First-principles data

r2SCAN predicts that RhPdAuBi [F-43m, No. 216] has an interband ε2 (3 eV) of 13 and an interband ε2 (5 eV) of 8.7.
r2SCAN gives Cu5AuAl2 [Pbam, No. 55] a wavelength (dip in reflectance) of 560 nm and a reflectance (dip in reflectance) of 47 %.
r2SCAN+rVV10 predicts that SnSeS [Pmn21] has a mean Bader charge (Sn) of 1.53 e, a mean Bader charge (Se) of -0.67 e and a mean Bader charge (S) of -0.86 e.
r2SCAN gives Ba2Rh4InSn [P-3m1, No. 164] a permittivity at 633 nm (ε1) of 0.89 and a permittivity at 633 nm (ε2) of 11.
r2SCAN predicts that Hf6InSn [P4/mmm, No. 123] has a states at Fermi level with spin-orbit coupling of 0.73 per eV per atom.
r2SCAN gives TlZnP3O9 [Pbcm, No. 57] a mean electron effective mass of 1.00 m_e.
r2SCAN gives BaAg6In12 [R-3m, No. 166] a formation energy of -0.10 eV/atom.
r2SCAN predicts that Ba2Mg2Zn [C2/c, No. 15] has a mean Bader charge (Ba) of 0.95 e, a mean Bader charge (Mg) of 0.16 e and a mean Bader charge (Zn) of -2.22 e.
r2SCAN gives Ga4Sn [I4/mmm, No. 139] an absorption of a small sphere in water (400 to 700 nm) of 4.6 μm²/μm³ and an absorption of a small sphere in water (700 to 1350 nm) of 1.3 μm²/μm³.
r2SCAN predicts that CsGaO2 [Cmce, No. 64] has an electron density of states mass of 0.38 m_e, an effective density of conduction states at 300 K of 5.8e+18 per cm³, a distance to the next conduction band of 1.98 eV, a hole mass of 4.8 m_e, a hole density of states mass of 6.1 m_e and an effective density of valence states at 300 K of 3.7e+20 per cm³.
r2SCAN+rVV10 gives Ba3GeS5 [I4/mcm, No. 140] a mean electron effective mass of 0.61 m_e.
r2SCAN predicts that Hf3SiO8 [P-43m] has a r2SCAN gap without the coupling of 4.81 eV.
r2SCAN shifted to the HSE06 gap predicts that Na2HfSe2S [C2/m] has a refractive index at long wavelengths of 2.45, an electronic permittivity of 6.01, a refractive index at 589 nm of 2.67, a birefringence at long wavelengths of 0.160, a birefringence at 589 nm of 0.247 and an onset of direct absorption at 1 per μm of 2.93 eV.
r2SCAN gives LaMg2Au2Sn2 [R-3m, No. 166] a volume of 22.9 Å³/atom.
r2SCAN gives Cu3Mo2O9 [Pnma] an energy above hull of 10 meV/atom, a cohesive energy of 4.98 eV/atom and a density of 4.51 g/cm³.
Measurements on TaB2 (P6/mmm) find a cohesive energy of 502.9 kcal/mol (derived from formation enthalpy at 298 K). r2SCAN predicts that tantalum diboride [I41/amd, No. 141] has a states at Fermi level with spin-orbit coupling of 0.30 per eV per atom and a cohesive energy with spin-orbit coupling of 7.29 eV/atom.